Calculated properties

surface reaction AlH<sub>2</sub>I_ads → AlHI_ads + H_ads on single-crystal Mo(110) by optB88-vdW//rev-vdW-DF2 (remark: the same calculation in rev-vdW-DF2 missed its lab check; a bond is so stretched that an adsorbate may be little more than its pieces) => intrinsic activation energy of the surface step, from the adsorbed reactant 0.09 eV
Mo_3 cluster supported on bare rutile TiO<sub>2</sub>(110), unreacted with the surface by rev-vdW-DF2 (remark: the same calculation in r2SCAN+rVV10 missed its lab check; depends on the slab's thickness) => energy of the heaped or upright form less the flat-lying form -0.19 eV
Si(100)-(2×1):H with one H on each dimer atom, etch step (*Si)2(*SiH)SiH + H2O(g) → (*Si)(*SiH)SiH(OH) + *SiH (H2O breaking the Si-Si back bond), 1.18 nm² supercell by r2SCAN+rVV10 (remark: this method missed its lab check on barriers) => activation barrier relative to the adsorbed state 1.57 eV, ΔE<sub>TS</sub> (relative to the separated reactants) 1.32 eV, reverse activation energy 1.38 eV, highest overall barrier between any state and a later state on the energy profile 1.57 eV
As dangling bond (backed by one As, one Ga and one In) with S in place of the As near the interface of Al2O3 on As-terminated In0.5Ga0.5As(001), depth 0.9 Å in the In<sub>0.5</sub>Ga<sub>0.5</sub>As, upper As-terminated (001) face against Al<sub>2</sub>O<sub>3</sub>, interface 1 by HSE06 (remark: one site in one model; shallow levels aren't counted; includes a wider rearrangement of the stack) => thermodynamically stable charge state for E<sub>F</sub> at the In<sub>0.5</sub>Ga<sub>0.5</sub>As valence band maximum 0.00 e, q(E<sub>F</sub> = E<sub>CBM</sub>), In<sub>0.5</sub>Ga<sub>0.5</sub>As -2 e
the transition state of the gas-phase abstraction Ni(EtCp)2 + OH → Ni(cyclo[C(CHCH3)CHCHCHCH])(EtCp) + H2O, doublet path by ωB97X-D3(BJ) => magnitude of ν<sub>imag</sub> 272 cm-1, total Hirshfeld charge of the reactant 1 fragment 0.43 e, α minus β electron population on the first reactant's atoms 1.04
OH-terminated α-cristobalite SiO<sub>2</sub>(101) with 4.9 single Si-OH groups per nm², band of the Si-O stretch of OH bonded to Hf and Si (mixed with the motion of the slab's own bonds; one mode per cell) at the reacting site after the step O-H* + Hf(NEtMe)4 → O-Hf(NEtMe)3* + HNEtMe, 1.6 nm² surface cell by rev-vdW-DF2 (remark: the product may have lower forms) => d<sub>avg</sub> of the bonds involved in the stretching mode 1.664 Å
non-crystalline In<sub>2</sub>O<sub>3</sub>, reaction In-O + H2O → In-OH + H-O of one molecule with one In-O bond, at one 2.07 Å bond picked for a low transition state and for a low product, with the attacked In bonded to 5 O, and the leaving O to 3 In at angles of 90° and 143° to the bond, at the transition state by r2SCAN+rVV10 (remark: a learned potential made the glass; other bonds change too; the attacked bond doesn't fully break; a higher saddle may lie on the way) => q<sub>Bader</sub>(attacked In) 1.89 e, Bader charge of the leaving oxygen -1.32 e, partial charge (Bader) on the molecule's O -1.34 e, QTAIM charge of the transferred H atom 0.62 e
amorphous Ga<sub>2</sub>O<sub>3</sub> (a-Ga<sub>2</sub>O<sub>3</sub>), O atom (neighbours Ga at 1.85 Å (which has 5 O), Ga at 1.85 Å (5 O), Ga at 1.96 Å (5 O)), undefected host, quenched structure no. 2, broadening width 1 eV, energies corrected to reproduce the experimental peak in ZnO by r2SCAN with half a core hole (remark: not checked against measurements; a learned potential made the glass) => O K-edge absorption cross section at the 1st of 3 peaks 1.08 Mb, σ<sub>abs</sub> at O K-edge peak 2 of 3 1.04 Mb, O K-edge XANES peak cross-section (peak 3 of 3) 0.54 Mb
O vacancy with added 2 F near the interface of amorphous Al2O3 on β-Ga2O3(-201), 1.1 Å from interface 1 on the amorphous Al<sub>2</sub>O<sub>3</sub> side by HSE06 (remark: one site in one model; shallow levels aren't counted) => stable charge across the gap of β-Ga2O3 0.00 e
dissociation of adsorbed SiFI into adsorbed SiF and I on Ni/Si-terminated NiSi(010) (b < a < c setting) by optB88-vdW//rev-vdW-DF2 (remark: the same calculation in rev-vdW-DF2 missed its lab check) => intrinsic activation energy of the surface step, from the adsorbed reactant 0.24 eV
gas-phase reaction SeH(OiPr) → SeH + OiPr by a collision-limit estimate on PBE0-D3(BJ) (remark: not checked against measurements) => maximum possible log10 k∞ at 200 °C, k∞ in s⁻¹ -5.3, maximum possible log10 k∞ at 300 °C, k∞ in s⁻¹ -1.3, maximum possible log10 k∞ at 400 °C, k∞ in s⁻¹ 1.5
non-crystalline In-Zn oxide of metal composition In:Zn = 1:1, O atom (bonded to 2 In and 1 Zn; to 3 In and 1 Zn without the defect; 3.77 Å from the defect) at interstitial H (charge -1; as H on metal; nearest metals Zn at 1.6 Å, Zn at 1.8 Å, In at 2.6 Å, In at 2.8 Å and Zn at 3.2 Å) by r²SCAN (remark: such values missed their lab check; a learned potential made the glass; usually not the lowest form at this charge; includes a lasting rearrangement of the glass) => ¹⁷O quadrupole coupling constant (C_Q) -3.31 MHz, η (EFG) 0.89